Simulation summary

| Compound | System | Method | Remark | Result |
|---|---|---|---|---|
| short-circuited IrO₂(100)/AlN(0001)/IrO₂(100) capacitor with a wurtzite film and O-terminated electrodes | d = 8 cation planes, rutile IrO₂ strained to be commensurate with the film, one domain | TASK on r2SCAN+rVV10 geometries | the same calculation in r2SCAN+rVV10 missed its lab check; an electrode reconstructed; an interface reacted; includes any change in the interface's bonding | Φn(P away from electrode) − Φn(P toward electrode) 0.29 eV |
| (0001) surface of cobalt with all fcc hollow sites occupied by hydrogen atoms | reaction aniline → NHPh* + H* (by N-H scission), slab cell with a surface area of 0.84 nm² | rev-vdW-DF2//r2SCAN+rVV10 | r2SCAN+rVV10 missed its lab check on barriers | Ea from the adsorbed state 2.06 eV; ETS relative to the separated reactants 1.44 eV |